Simulation summary

Formula  Symmetry  Case  Functional  Remark  Result
Si (elemental silicon)  Fd-3m  germanium interstitial at the extrinsic Frank partial, Burgers vector 1/3⟨111⟩, line along ⟨110⟩, fault plane (111), core structure: 5/7 ring, with every atom fourfold, one defect per 15.4 Å of line  DFT-r2SCAN  not checked against measurements  charge transition level ε(+2/0) in the bulk, relative to the VBM 0.42 eV
BAs  F-43m  C on As's site at the B core of the 90° Shockley partial, Burgers vector 1/6⟨112⟩, line along ⟨110⟩, glide plane (111), core structure: glide set, with the double-period reconstruction, one defect per 13.5 Å of line  HSE06 on r²SCAN geometries  not checked against measurements; includes the potential of a charged line, which depends on the cell  +1/-1 charge-state transition energy at the dislocation core, referenced to the bulk valence band edge 0.27 eV
GaP  F-43m  S on P's site at the P core of the 30° Shockley partial, Burgers vector 1/6⟨112⟩, line along ⟨110⟩, glide plane (111), core structure: glide set, with its core atoms paired along the line, one defect per 15.4 Å of line  HSE06 on r²SCAN geometries  not checked against measurements; includes the potential of a charged line, which depends on the cell  +1/-1 charge-state transition energy at the dislocation core, referenced to the bulk valence band edge 0.65 eV
AlP (aluminium phosphide)  F-43m  Al-site Cu at the 30° P-core Shockley partial, Burgers vector 1/6⟨112⟩, line along ⟨110⟩, glide plane (111), core structure: glide set, with its core atoms paired along the line, one defect per 15.5 Å of line  DFT-r2SCAN  not checked against measurements; includes the potential of a charged line, which depends on the cell  -1/-2 charge-state transition energy at the dislocation core, referenced to the bulk valence band edge 1.35 eV
GaN (gallium(III) nitride)  P63mc  N interstitial at a perfect basal screw dislocation, Burgers vector 1/3⟨11-20⟩, line along ⟨11-20⟩, core structure: shuffle set, in the middle of a six-membered ring, one defect per 12.7 Å of line  DFT-r2SCAN  not checked against measurements  +2/+1 charge-state transition energy at the dislocation core, referenced to the bulk valence band edge 0.37 eV; +1/0 charge-state transition energy at the dislocation core, referenced to the bulk valence band edge 0.66 eV; 0/-1 charge-state transition energy at the dislocation core, referenced to the bulk valence band edge 1.26 eV; charge transition level ε(+1/0) in the bulk, relative to the VBM 1.49 eV; charge transition level ε(0/-1) in the bulk, relative to the VBM 2.05 eV
GaSb (gallium(III) antimonide)  F-43m  vacant Ga site at the Sb-core 30° Shockley partial dislocation, Burgers vector 1/6⟨112⟩, line along ⟨110⟩, glide plane (111), core structure: glide set, with its core atoms paired along the line, one defect per 17.3 Å of line  HSE06 on r²SCAN geometries  not checked against measurements; includes the potential of a charged line, which depends on the cell; an electronic state is unsure  -1/-2 charge-state transition energy at the dislocation core, referenced to the bulk valence band edge 0.29 eV; -2/-3 charge-state transition energy at the dislocation core, referenced to the bulk valence band edge 0.52 eV
BP (boron monophosphide)  F-43m  B-site Mn at the 30° P-core Shockley partial, Burgers vector 1/6⟨112⟩, line along ⟨110⟩, glide plane (111), core structure: glide set, with its core atoms paired along the line, one defect per 12.8 Å of line  DFT-r2SCAN  not checked against measurements  0/-2 charge-state transition energy at the dislocation core, referenced to the bulk valence band edge 0.78 eV; charge transition level ε(+1/0) in the bulk, relative to the VBM 0.31 eV; charge transition level ε(0/-1) in the bulk, relative to the VBM 0.86 eV